DFT results

Crystal, Space group, Functional, net magnetization [T], Spin polarisation P(EF) [%]
La5Si2Sb, No. 140, r²SCAN, 0.098, 40